First-principles data

compound; symmetry; system; theory; result
trigonal ScLuO3; P3m1; biaxially strained by +0.8% in the (0001) plane; PBEsol; "cell parameter a 3.481 Å; lattice parameter c 5.539 Å; mass density 7.656 g/cm³; mean NN distance 2.143 Å; shortest bond length from O to its first coordination sphere 2.057 Å; longest O–neighbour distance in the first coordination sphere 2.826 Å"
tetragonal YFe4As2; P4_2/mnm; -; PBE; "cell parameter a 7.255 Å; lattice parameter c 3.834 Å"